Computed values

YLaO3 in Cm, #8 by DFT (r2SCAN) → lattice parameter a 14.41 Å, unit-cell parameter b 3.623 Å, c-axis lattice parameter 8.888 Å, ρ 6.017 g/cm^3, average nearest-neighbor distance 2.302 Å, β (conventional cell) 100.2 °
PbSrF4 in P4/nmm, #129 by HSE06@PBE → calculated minimum direct band gap 5.257 eV
alpha-quartz SiO2 in P3121, at 5 GPa by GW (G0W0 from PBE) → calculated electronic band gap 9.02 eV [experimental value: SiO2 (quartz, P3121) at ambient pressure: band gap = 9.0 eV (approximate)]
HfZrSe2Te2, sheet, +1.2% biaxial strain in its plane by DFT-PBE (remark: doubtful) → N(E) within ~0.2 eV of E_F 0.144 states/eV per atom
Mn2PtFe in F-43m, #216 by DFT-PBEsol → N(E) within ~0.2 eV of E_F 1.203 states/eV per atom, average Fermi velocity 1.888 10⁵ m/s, near-E_F spin polarization 30.82 %, maximum local spin moment 2.800 Bohr magnetons
FeTiPb2O6 in P4/mmm, #123 by DFT-PBE → N(E) within ~0.2 eV of E_F 0.182 states/eV per atom, near-E_F spin polarization -53.03 %, maximum local spin moment 2.696 Bohr magnetons
ReWSe4 in P-6m2, #187, under 2 GPa by DFT (r2SCAN) → N(E) within ~0.2 eV of E_F 0.518 states/eV per atom
V4LiNaO8 in F-43m, #216 by AM05 → net magnetization 0.41 μB per atom
Nb2TiNaO6 in P4/mmm, #123 by DFT-PBEsol → net magnetization 0.21 μB per atom
CsKCdSe2 in P-4m2, on the lattice of CsKMgSe2 by MACE-MPA-0 (machine-learned potential) → bulk modulus K 26 GPa
ordered Si0.5Ge0.5 in R3m, #160, +1% isotropic strain within the (11-20) plane by hybrid DFT (HSE06) → calculated electronic band gap 0.96 eV [experimental value: Si0.5Ge0.5 (alloy, amorphous): optical gap = 1.45 eV (film, hydrogenated a-Si,Ge:H, about 50 at.% Ge, glow discharge, Tauc plot)]
Cr3KO8 in C2/m, #12, uniaxial strain ∥ [001]: +2%, transverse dimensions constant by DFT-PBEsol → average nearest-neighbor distance 1.766 Å, shortest bond length from Cr to its first coordination sphere 1.608 Å, maximum distance from Cr to its first-shell neighbors 1.924 Å